Calculated properties

When Hf<sub>3</sub>TiO<sub>8</sub> [Immm, orthorhombic] (+1.5% [100] uniaxial strain) is calculated with GGA-PBEsol, the calculated E<sub>gap</sub> is 2.54 eV.
When Pd5CdAs [P4/mmm] is calculated with GGA-PBE, the calculated E<sub>gap</sub> is 0.00 eV.
When ZrWC2 [P-6m2] (+2.4% uniaxial strain along [1-100], other dimensions held) is calculated with GGA-PBEsol, the calculated E<sub>gap</sub> is 0.00 eV.
We ran PBE0 on YSc<sub>2</sub>InN<sub>4</sub> [I-4m2, tetragonal] and found that its calculated E<sub>gap</sub> is 2.47 eV.
We ran BLYP on rock-salt VN [Fm-3m, cubic] and found that its calculated E<sub>gap</sub> is 0.00 eV. As measured, VN (Fm-3m) has a band gap of 0 eV (NaCl type, a metal, no gap).
When TiPtTe<sub>4</sub> [P2/m, monoclinic] is calculated with r2SCAN+rVV10, the calculated E<sub>gap</sub> is 0.00 eV.
We ran r²SCAN on Cd<sub>5</sub>HgS<sub>6</sub> [P3m1, trigonal] (shear strain of +1.12% between the [0001] and [11-20] directions) and found that its calculated E<sub>gap</sub> is 1.04 eV.
When Tl3VSe4 [I-43m] is calculated with RPBE, the calculated E<sub>gap</sub> is 1.55 eV.
We ran GGA-PBEsol on In<sub>3</sub>P<sub>2</sub>As [P3m1, trigonal] and found that its calculated E<sub>gap</sub> is 0.16 eV.
When IrCo [R-3m] (-0.8% biaxial strain in the (0001) plane) is calculated with GGA-PBE, the calculated E<sub>gap</sub> is 0.00 eV.
We ran GW (G₀W₀@PBE) on BaSrTi2O6 [Pm] (at 4 GPa) and found that its calculated E<sub>gap</sub> is 3.58 eV. In experiments on Ba0.5Sr0.5TiO3 (alloy, Pm-3m), the optical gap is 3.96 eV (film).
We ran HSE06@PBE on CdZrO<sub>3</sub> [R3c, rhombohedral] (ε = +3% along [1-100], all other strain components zero) and found that its calculated E<sub>gap</sub> is 3.95 eV.